Calculated properties

According to DFT-PBEsol, Mo self-diffusion along the Σ13 (510)[001] symmetric tilt grain boundary in bcc Mo (remark: the same calculation in r2SCAN missed its lab check) has an activation energy including any defect formation (along [001]) of 1.91 eV.
At the HISS level, a regular O atom near the interface of amorphous SiO2 on amorphous InGaZnO4 (3.0 Å into the amorphous SiO2 from interface 2, total charge +1, reaction: O-H → H on another O, sought towards the channel's middle) (remark: one path at one site in one model; not checked against measurements) shows a forward barrier of 0.19 eV, a reverse barrier of 0.39 eV and a reaction energy (final less initial state) of -0.20 eV.
At the LAK on r2SCAN geometries level, an O atom (bonded to 1 In, 2 Ga and 1 Zn at 1.87 to 2.23 Å) in amorphous InGaZnO4 (cooled at 270 K/ps) (defect-free, quenched sample 5) (remark: such values missed their lab check; a learned potential made the glass) shows a quadrupole coupling C_Q of ¹⁷O of 2.79 MHz.
According to transition-state theory on r2SCAN+rVV10, the reaction Hf(NMe2)4 → Hf(NMe2)3* + NMe2* (Hf(NMe2)4 = tetrakis(dimethylamido)hafnium) at a full inhibitor layer of aniline (bound by aniline → C6H6N* + H*; 4.5 per nm²), less one molecule per cell, on bare (001) face of TiSi2 in the C54 structure (Strukturbericht notation) (supercell area 1.57 nm², p_gas = 10 Pa) (remark: not checked against measurements; other bonds change too; the slab has a lower form; with estimated vibrations) has a log10 of the prefactor of the reaction from the adsorbed state in s⁻¹ (250 °C) of 8.1 and a log10 of the rate constant of the reaction from the adsorbed state in s⁻¹ (250 °C) of -7.3.
At the r2SCAN+rVV10 level, the reaction Si-O + HF → Si-F + H-O of one molecule with one Si-O bond in a-Zn2SiO4 (at one 1.6 Å bond picked for a low transition state, with the attacked Si bonded to 4 O, and the leaving O to 1 Si and 1 Zn at an angle of 109° to the bond, in the product) (remark: a learned potential made the glass; other bonds change too) shows a distance from the attacked Si to the leaving O of 2.89 Å, a distance from the attacked Si to the molecule's F of 1.62 Å, a distance from the molecule's F to the transferred H of 2.25 Å and a distance from the leaving O to the transferred H of 0.99 Å.
At the r2SCAN-D4/SMD//B3LYP-D4 level, Al-O bond breaking by HF(aq) in Al2O3 modeled as an Al(OH)F(H2O)-OAl(OH)2(H2O) cluster (plus 3 explicit H2O, etchant conc. 1 M, route beginning with attachment of the incoming group to the metal) (remark: this method missed its lab check; the change with temperature is unreliable; the metal has fewer neighbors than in many solids, so may react far more easily than its film; the metal may hold too few waters; ωB97M-V's barriers on metals are below measured ones; forms with a further bridge, which can be much lower, were left out) shows a log10 of the Eyring rate per bond in s⁻¹ (80 °C, 1 mol/L of etchant) of 4.0.
At the optB86b-vdW on r2SCAN geometries level, interstitial Co (Co_{i}) diffusion in WSi2 (#139) (remark: not checked against measurements; may not be converged with the cell's size) shows a solution energy at the highest saddle (against bulk Co) of 5.57 eV.
At the DFT-HSE06 level, the V_{C}–V_{Si} center in 4H-SiC (4H polytype, charge -1, spin 1/2, on the quasi-cubic site of C and the quasi-cubic site of Si, about Cs symmetry, nucleus: Si with 4 C at 1.80 to 1.92 Å, 4.84 Å from the atom with the most spin, mean of 2 alike) shows a net spin on the atom (in its Voronoi cell) of 0.005 electrons and a net d spin on the atom (in its PAW sphere) of 0.003 electrons.
At the DFT-r2SCAN level, slip by 1/6[11-2] on (111) in Ir (Fm-3m) (under 2% tensile biaxial strain in the plane) (remark: not checked against measurements) shows a unstable stacking fault energy (relaxed only along the normal) of 716 mJ/m², a fraction of the slip at the energy's maximum (relaxed only along the normal) of 0.57, a greatest restoring stress (relaxed only along the normal) of 12.59 GPa and a fault energy after the whole slip (relaxed only along the normal) of 384 mJ/m².
At the r2SCAN + Landauer transport level, the (102)[010] symmetric tilt GB in C11b-structure MoSi2 (remark: this method missed its lab check on pure metals' clean boundaries; a lower structure may exist; sensitive to the cell, as the crystal has few channels; may not be converged) shows a specific resistance of 13.7 fΩ m², a mean electron reflection probability of 65.0 % and a Landauer conductance per area of 0.04746 ×10¹⁵ S/m².
At the transition-state theory with Eckart tunneling on PW6B95-D3(BJ)//ωB97X-D3(BJ) level, the gas-phase protolysis MoF6 + (CH3)3CNH2 → Mo((CH3)3CNH)F5 + HF (remark: the same calculation in ωB97M-V missed its lab check on rates) shows a log10 of the rate constant in cm³ molecule⁻¹ s⁻¹ (100 °C, high-pressure limit) of -23.7, a log10 of the rate constant in cm³ molecule⁻¹ s⁻¹ (200 °C, high-pressure limit) of -21.9, a log10 of the rate constant in cm³ molecule⁻¹ s⁻¹ (300 °C, high-pressure limit) of -20.7 and a log10 of the rate constant in cm³ molecule⁻¹ s⁻¹ (400 °C, high-pressure limit) of -19.9.
According to ωB97M-V//ωB97X-D3(BJ), the gas-phase dissociation SiMe2I⁺ → SiMeI⁺ + CH3 (remark: not checked against measurements) has a dissociation energy at 0 K of 4.10 eV.
At the B2GP-PLYP-D3(BJ)//ωB97X-D3(BJ) level, I-atom loss on electron ionization of gaseous BBrI (products: BBr⁺ + I + 2 e⁻) (remark: not checked against measurements) shows a thermochemical threshold energy at 0 K of 11.55 eV.
According to a collision-limit estimate on CCSD(T)//PBE0-D3(BJ), the gas-phase reaction InCl2(NMe2) → InCl2 + NMe2 (remark: not checked against measurements) has a log10 of an upper bound on the high-pressure rate constant in s⁻¹ (200 °C) of -6.8, a log10 of an upper bound on the high-pressure rate constant in s⁻¹ (300 °C) of -2.2 and a log10 of an upper bound on the high-pressure rate constant in s⁻¹ (400 °C) of 1.0.
At the CCSD(T)//ωB97X-D3(BJ) level, the gas-phase dissociative electron attachment e⁻ + SeH(vinyl) → Se(vinyl) + H⁻ (remark: not checked against measurements) shows a thermochemical threshold energy at 0 K of 2.39 eV.
According to CCSD(T)//ωB97X-D3(BJ), the gas-phase ion-pair formation e⁻ + BCl2(OEt) → BCl(OEt)⁺ + Cl⁻ + e⁻ (remark: not checked against measurements) has a thermochemical threshold energy at 0 K of 8.03 eV.